When TiWO5 in #9 (+0.8% biaxial strain in the (100) plane) is calculated with PET-MAD-S 1.6 (machine-learned potential), the V/N is 12 Å3/atom. We ran PET-OMat-S (machine-learned potential) on Pb5HgSTe5 in Cm and found that its V/N is 41 Å3/atom. We ran PBEsol on Li2TaNbP2I2 in #187 and found that its V/N is 20 Å3/atom. We ran PET-OMat-S (machine-learned potential) on ZrFeH2 in #65 and found that its V/N is 9 Å3/atom. We ran LDA on Ge3C in #156 and found that its V/N is 17 Å3/atom. When Ni2GeSi in #26 (+1.5% biaxial strain in the (001) plane) is calculated with SevenNet-l3i5 (machine-learned potential), the V/N is 13 Å3/atom. We ran PET-MAD-S 1.6 (machine-learned potential) on HfZr2TiO8 in #121 and found that its V/N is 11 Å3/atom. We ran PET-OMAD-S+D3(BJ) (machine-learned potential) on CdZnSe2 in R3m (+1% biaxial strain in the (0001) plane) and found that its V/N is 25 Å3/atom. We ran r²SCAN on Sc2TaVO8 in #82 (-1.5% biaxial strain in the (001) plane) and found that its V/N is 10 Å3/atom. We ran PBEsol on Pt5CoSi2Ge in #6 (-1% biaxial strain in the (001) plane) and found that its V/N is 14 Å3/atom. When In3AlN4 in #156 is calculated with PBEsol, the V/N is 14 Å3/atom. We ran LDA on MgHgS2 in R3m (-2.4% uniaxial strain along [11-20]) and found that its V/N is 23 Å3/atom.